benzaldehyde adsorbed on β-Si3N4(0001) with 6.0 NH2 and 6.0 NH per nm², associative (non-dissociative) adsorption at 0.67 nm⁻² by r²SCAN+rVV10 -> shortest nonbonded distance from adsorbate O to surface H 2.37 Å
W(CO)6 adsorbed on 4H-SiC(0001), with one OH on each top Si atom, coverage 1.02 per nm², intact by r²SCAN+rVV10 (remark: an idealized termination) -> shortest nonbonded distance from adsorbate O to surface H 2.38 Å
amorphous SiO₂ with 2.1 OSiMe3 and 2.1 OH per nm², with adsorbed Mo(CO)₆, associative (non-dissociative) adsorption at 0.69 nm⁻² by r²SCAN+rVV10 (remark: one small patch, and a learned potential made the glass; the surface is metastable, as it has a lower form) -> shortest nonbonded distance from adsorbate O to surface H 2.56 Å, largest change in Mo-C bond length on adsorption 0.016 Å
O₂ on GaN(0001) terminated by a 3:1 mix of OH and H₂O on the top Ga atoms, associative (non-dissociative) adsorption at 0.95 nm⁻² by r²SCAN+rVV10 (remark: the slab has an unscreened polarization field; the surface is metastable, as it has a lower form) -> shortest nonbonded distance from adsorbate O to surface H 2.38 Å, largest change in O-O bond length on adsorption 0.000 Å